Calculated properties

Within DFT (r2SCAN), a Ni₃Sb(100) slab (I4/mmm) (7.3 Å slab) is found to have a density of states within about 0.2 eV of the Fermi level of 1.275 states/eV per atom.

Within DFT (r2SCAN), MnFe₄Al₃ (P4/mmm) (remark: doubtful: it relaxed to a cell whose proportions differ from the given one's by over 8%) is found to have a calculated band gap of 0.00 eV.

An O atom occupying a N lattice site (site 2 of 4) in HfZr₆N₇ (I4/mmm) (O doping level: 14.3%) was studied in DFT (LDA), where its density of states within about 0.4 eV of the Fermi level equals 0.351 states/eV per atom.

a HfTi₂C₂(11-20) slab (R-3m) (9.4 Å slab) was studied in SOGGA, where its work function equals 3.23 eV.

Within r2SCAN+rVV10, TiMn₂O₆ (P-31m) (remark: not the ground state) is found to have a largest spin moment on one atom of 2.579 μB.

Within r2SCAN+D3(BJ), KSn2Se4 (Cm) (remark: doubtful: it includes the strain energy of another functional's geometry) is found to have a formation energy of -0.71 eV per atom.

A La atom occupying a Hf lattice site in cubic hafnium pyrovanadate (Pa-3) (substituted fraction x = 1/4) was studied in DFT-PBEsol, where its substitution energy equals 2.77 eV.

Within OFR2, Zr₂Mo₂SiGe (P2₁/m) is found to have a density of states within about 0.4 eV of the Fermi level of 0.472 states/eV per atom.